Simulation summary

## HgZn3Te4 (space group Cm)
Stillinger-Weber (force field) results
VRH shear modulus G: 19.81 GPa
E_VRH: 52.81 GPa
maximum zone-centre phonon frequency ω_max of the modelled cell: 272.3 cm-1
Poisson's ratio (Voigt–Reuss–Hill average): 0.333
polycrystalline longitudinal sound velocity: 3.527 km/s
polycrystalline transverse sound velocity: 1.765 km/s

## CdSn2ZnO4 (space group Pm)
MACE-MPA-0 (machine-learned potential) results
VRH shear modulus G: 21.26 GPa
E_VRH: 56.01 GPa
Poisson's ratio (Voigt–Reuss–Hill average): 0.317
polycrystalline longitudinal sound velocity: 3.578 km/s
polycrystalline transverse sound velocity: 1.852 km/s
Debye temperature (elastic): 244.7 K

## Na2CuTaS4 (space group I-42m)
PET-OMat-S (machine-learned potential) results
VRH shear modulus G: 5.88 GPa
E_VRH: 16.75 GPa
c11: 47.71 GPa
c12: 31.81 GPa
c13: 30.03 GPa
c33: 58.79 GPa

## Ru2AuAl3 (space group P4/mmm)
PET-OMat-S (machine-learned potential) results
VRH shear modulus G: 86.53 GPa
E_VRH: 221.2 GPa
c11: 286.6 GPa
c12: 130.7 GPa
c13: 92.14 GPa
c33: 295.1 GPa

## Hf3CN2 (space group Immm)
PET-OMat-S (machine-learned potential) results
VRH shear modulus G: 158.4 GPa
E_VRH: 391.8 GPa
Poisson's ratio (Voigt–Reuss–Hill average): 0.236
polycrystalline longitudinal sound velocity: 5.873 km/s
polycrystalline transverse sound velocity: 3.451 km/s
Debye temperature (elastic): 497.8 K

## BAlIn2N3P (space group Amm2)
PET-OMat-S (machine-learned potential) results
VRH shear modulus G: 71.89 GPa
E_VRH: 182.8 GPa
maximum zone-centre phonon frequency ω_max of the modelled cell: 734.2 cm-1
ΔE_mix vs. Amm2 BAl3N3P and Amm2 BIn3N3P: 56.12 meV per atom
Poisson's ratio (Voigt–Reuss–Hill average): 0.271
Vickers hardness H_V from an empirical formula: 10.86 GPa

## Sc4La (space group I4/m)
PET-MAD-S 1.6 (machine-learned potential) results
VRH shear modulus G: 17.64 GPa
E_VRH: 46.31 GPa
c11: 61.11 GPa
c12: 27.84 GPa
c13: 36.26 GPa
c33: 48.24 GPa

## In2STeSe (space group Cc)
PET-OMAD-S+D3(BJ) (machine-learned potential) results
VRH shear modulus G: 17.59 GPa
E_VRH: 44.70 GPa
maximum zone-centre phonon frequency ω_max of the modelled cell: 329.3 cm-1
ΔE_mix vs. Imm2 In2STe2 and Imm2 In2SSe2: 1.503 meV per atom
Poisson's ratio (Voigt–Reuss–Hill average): 0.270
polycrystalline longitudinal sound velocity: 3.162 km/s

## K5AuSb2 (space group R-3m)
DFT-PBEsol results
VRH shear modulus G: 6.37 GPa
E_VRH: 17.05 GPa
c11: 32.40 GPa
c12: 14.79 GPa
c13: 4.75 GPa

## LiAgGa2Se4 (space group I-42m)
PET-OMAD-S+D3(BJ) (machine-learned potential) results
VRH shear modulus G: 16.44 GPa
E_VRH: 44.57 GPa
c11: 65.50 GPa
c12: 48.74 GPa
c13: 41.39 GPa
c33: 69.62 GPa

## ZrSn2C3 (space group Imm2)
PET-OMat-S (machine-learned potential) results
VRH shear modulus G: 51.14 GPa
E_VRH: 135.2 GPa
Poisson's ratio (Voigt–Reuss–Hill average): 0.322
polycrystalline longitudinal sound velocity: 5.662 km/s
polycrystalline transverse sound velocity: 2.904 km/s
Debye temperature (elastic): 379.3 K

## CsNaMgO2 (space group C2/c)
DFT-PBEsol results
VRH shear modulus G: 21.39 GPa
E_VRH: 56.48 GPa
maximum zone-centre phonon frequency ω_max of the modelled cell: 536.8 cm-1
Poisson's ratio (Voigt–Reuss–Hill average): 0.320
polycrystalline longitudinal sound velocity: 4.369 km/s
polycrystalline transverse sound velocity: 2.247 km/s

## BaCa3S4 (space group P4/mmm)
SevenNet-l3i5+D3(BJ) (machine-learned potential) results
VRH shear modulus G: 29.50 GPa
E_VRH: 74.33 GPa
c11: 86.96 GPa
c12: 45.22 GPa
c13: 20.61 GPa
c33: 118.1 GPa

## LiFeF4 (space group Cmmm)
DFT-PBEsol results
VRH shear modulus G: 31.31 GPa
E_VRH: 79.52 GPa
highest spin moment of any atom: 3.913 Bohr magnetons
Poisson's ratio (Voigt–Reuss–Hill average): 0.270
polycrystalline longitudinal sound velocity: 5.313 km/s
polycrystalline transverse sound velocity: 2.983 km/s

## KBaSb (space group P63/mmc)
DFT (LDA) results
VRH shear modulus G: 15.94 GPa
E_VRH: 40.17 GPa
c11: 58.76 GPa
c12: 32.08 GPa
c13: 11.97 GPa
c33: 36.80 GPa

## La2YLuO6 (space group P21/c)
MACE-MPA-0+D3(BJ) (machine-learned potential) results
VRH shear modulus G: 66.36 GPa
E_VRH: 172.9 GPa
Poisson's ratio (Voigt–Reuss–Hill average): 0.303
polycrystalline longitudinal sound velocity: 5.719 km/s
polycrystalline transverse sound velocity: 3.043 km/s
Debye temperature (elastic): 412.5 K

## BaRuCoAs2 (space group I-4m2)
MACE-MPA-0 (machine-learned potential) results
VRH shear modulus G: 37.43 GPa
E_VRH: 96.88 GPa
c11: 135.7 GPa
c12: 55.24 GPa
c13: 60.36 GPa
c33: 92.93 GPa

## Ti2PdCoZn2In2 (space group P-4m2)
PET-OMat-S (machine-learned potential) results
VRH shear modulus G: 28.11 GPa
E_VRH: 78.21 GPa
c11: 180.5 GPa
c12: 68.39 GPa
c13: 112.6 GPa
c33: 130.5 GPa

## InCoCu2Sn8 (space group I4/mmm)
MACE-MPA-0 (machine-learned potential) results
VRH shear modulus G: 8.70 GPa
E_VRH: 24.88 GPa
c11: 81.06 GPa
c12: 53.04 GPa
c13: 45.38 GPa
c33: 85.67 GPa

## Ga2GeS (space group R-3m)
PET-OMat-S (machine-learned potential) results
VRH shear modulus G: 20.95 GPa
E_VRH: 55.82 GPa
c11: 87.11 GPa
c12: 45.58 GPa
c13: 38.59 GPa
c33: 80.25 GPa

## LuAuO (space group P4/nmm)
SevenNet-l3i5+D3(BJ) (machine-learned potential) results
VRH shear modulus G: 22.11 GPa
E_VRH: 61.79 GPa
c11: 150.0 GPa
c12: 94.93 GPa
c13: 80.33 GPa
c33: 110.7 GPa

## antiperovskite Ca3NBi (space group Pm-3m)
DFT-r2SCAN results
VRH shear modulus G: 51.46 GPa
E_VRH: 119.7 GPa
c11: 125.8 GPa
c12: 25.98 GPa
c44: 52.52 GPa
Poisson's ratio (Voigt–Reuss–Hill average): 0.163

## ScPdAgZn (space group F-43m)
MACE-MPA-0 (machine-learned potential) results
VRH shear modulus G: 15.25 GPa
E_VRH: 43.33 GPa
c11: 93.02 GPa
c12: 89.46 GPa
c44: 42.66 GPa
Poisson's ratio (Voigt–Reuss–Hill average): 0.420

## BaSrSn2Te4 (space group P2/m)
PET-OMat-S (machine-learned potential) results
VRH shear modulus G: 19.47 GPa
E_VRH: 49.09 GPa
Poisson's ratio (Voigt–Reuss–Hill average): 0.261
polycrystalline longitudinal sound velocity: 3.340 km/s
polycrystalline transverse sound velocity: 1.899 km/s
Debye temperature (elastic): 187.9 K